Calculated properties

Task: estimate the r2SCAN result for Si in P63/mmc (hexagonal-diamond structure, in tension along [10-10], other stresses relaxed).
Answer: stiffness of the softest long-wavelength acoustic wave (at 17.5% tensile strain) 19.8 GPa

Q: What does RPBE on rescaled rev-vdW-DF2 geometries give for the TiN(100) surface with one Ti atom 0.2 Å below it replaced by S (S moves off-site on relaxation) (remark: the same calculation in rev-vdW-DF2 missed its lab check on pure metals; run without spin, though it may be magnetic; metastable, as the impurity lies over 1 eV lower away from the site)?
A: The substitution energy (S taken from gaseous H2S minus H2, Ti returned to solid Ti) is 4.78 eV and the segregation energy (from the like site 4.2 Å deep, negative if this site is favored) is -2.91 eV.

Q: What does ωB97M-V/SMD//B3LYP-D4 give for the second transition state in the aqueous cleavage of the Si-N bond of Si(CH3)(OH)2-NHSiH3 (a cluster model of SiCN) by H3PO4 with H3O⁺ (3 further explicit waters, etchant at 1 mol/L, its parts already together, associative path; at this point: Si-N breaks)?
A: The Si-N Wiberg bond order (bond to the leaving group) is 0.13, the intrinsic atomic orbital charge on the central Si is 1.80 e and the intrinsic atomic orbital charge on the leaving N is -1.00 e.

Task: estimate the TASK result for an O vacancy with added H near the interface of HfO2/SiO2 on Si(001) (model 2) (1.0 Å into the amorphous SiO2 from interface 1, the upper (001) face of Si against SiO2) (remark: one site in one model; one charge is only metastable; the same calculation in HSE06 missed its lab check).
Answer: transition level above valence band of Si (0/-1) 1.21 eV

Q: What does optB88-vdW//rev-vdW-DF2 give for the surface reaction SiFN(CH3)2_ads → SiN(CH3)2_ads + F_ads on NiSi(010) terminated by both Ni and Si atoms (axis convention b < a < c) (remark: not checked against measurements)?
A: The reaction energy (each species adsorbed separately) is 0.13 eV.

Task: estimate the RPBE result for Si GB diffusion, Σ13 (431)[-111] symmetric tilt boundary in bcc W (remark: the same calculation in r2SCAN missed its lab check).
Answer: activation energy including any defect formation (along [-111]) 1.45 eV, activation energy including any defect formation (along [2-57]) 3.60 eV, activation energy in the easiest direction minus the bulk's -3.24 eV and activation energy in the easiest direction minus the bulk's, plus the segregation energy -4.32 eV

Task: estimate the r2SCAN on r2SCAN+rVV10 geometries result for an unsupported 8-cation-layer Hf0.5Zr0.5O2 (110) slab cleaved from the monoclinic P21/c phase (3 HCl adsorbed on each side of the slab per 38 Å² cell, alternating Hf and Zr cation planes) (remark: not checked against measurements; sensitive to the arrangement of H).
Answer: magnitude of the difference between its faces' vacuum levels 0.14 eV

Task: estimate the ωB97X-V result for the gas-phase oxidative-addition pathway from Ru(C6H6) + SiHCl3 to RuH(SiCl3)(C6H6).
Answer: Hirshfeld charge on the Ru in the first reactant 0.20 e

Q: What does LAK on r2SCAN geometries give for a Zn atom (neighbours O at 1.95, 1.99 and 2.03 Å; H at 1.65 Å; nearest metal Ga at 2.74 Å; 1.65 Å from the defect) at an O vacancy with one H 2.1 Å away (charge -1; as H on metal; the missing O was bonded to 2 Ga and 1 Zn; the metals nearest to the vacant site are Ga at 1.4 Å, Ga at 1.4 Å, Zn at 1.9 Å, Ga at 3.8 Å and In at 3.8 Å) in low-density a-InGaZnO4 (ρ = 5.24 g/cm³) (remark: such values missed their lab check; a learned potential made the glass; metals trap two of the electrons, and in HSE06 such forms are almost never as stable as charge +1)?
A: The quadrupole coupling C_Q of ⁶⁷Zn is 16.1 MHz and the field-gradient asymmetry η is 0.83.

Task: estimate the HSE06 result for a platinum interstitial defect in quartz (silica) in No. 154 (remark: a lower state may be missing; spin-orbit coupling matters here, and is left out; less sure for a partly filled d or f shell; the host's gap may be too narrow; this method missed its lab check).
Answer: transition level above valence band (+2/+1) 1.88 eV

Task: estimate the HSE06 result for Mg on Ga's site with added H near the interface of Al2O3 on GaN(0001) (0.6 Å into the GaN from interface 1, the Ga face, (0001), of GaN against Al2O3) (remark: one site in one model; not checked against measurements).
Answer: passivation reaction energy (negative if exothermic) exchanging atoms with H2 molecules (Fermi level at mid-gap of GaN) -0.70 eV

Task: estimate the r2SCAN+rVV10//rev-vdW-DF2 result for the reaction MoI4* + Si* → MoI3* + SiI* on Mo(110) precovered with 10.7 Si per nm² (1.12 nm² of surface per periodic cell) (remark: the same calculation in rev-vdW-DF2 missed its lab check on clean surfaces' barriers; an adsorbed state may be short-lived; a lower path, on which other bonds change too, may exist).
Answer: activation barrier from the separately adsorbed reactants 0.58 eV

Task: estimate the TASK result for a vacant As site close to the coherent, pseudomorphic In0.5Ga0.5P/GaAs(001) interface (7.7 Å from the interface 1 plane, in GaAs, coordinated to 4 Ga) (remark: one site in one model; one charge is only metastable; the same calculation in HSE06 missed its lab check).
Answer: transition level above valence band of GaAs (+3/+2) -0.07 eV, transition level above valence band of GaAs (+3/+1) -0.25 eV and transition level above valence band of GaAs (+2/+1) -0.42 eV

Task: estimate the binary-encounter-Bethe (BEB) theory on G0W0 levels//ωB97X-D3(BJ) result for gaseous Cr(CO)4(NCMe) (name: (acetonitrile)tetracarbonylchromium) (remark: not checked against measurements).
Answer: peak total electron-impact ionization cross section 24.2 Å² and electron energy at the peak of the ionization cross section 88 eV

Q: What does harmonic transition-state theory on rev-vdW-DF2 give for the reaction Hf(CH3O)(MeCp)2N* → Hf(MeCp)2N* + CH3O* on Hf/N-terminated HfN(100) (remark: this method missed its lab check on barriers)?
A: The log10 of the forward rate constant in s⁻¹ (200 °C) is 0.6, the log10 of the forward rate constant in s⁻¹ (300 °C) is 2.9 and the log10 of the forward rate constant in s⁻¹ (400 °C) is 4.6.

Q: What does LAK on r2SCAN geometries give for a Ga atom (bonded to 4 O; 3.23 Å from the defect) at interstitial H (charge -1; as a hydroxyl; nearest metals Ga at 2.4 Å, Ga at 2.5 Å, Ga at 2.8 Å, Ga at 3.0 Å and Ga at 3.2 Å) in amorphous Ga-Zn oxide (Ga:Zn = 5:1) (remark: such values missed their lab check; a learned potential made the glass; metals trap two of the electrons; includes a lasting rearrangement of the glass)?
A: The quadrupole coupling C_Q of ⁷¹Ga is -13.1 MHz.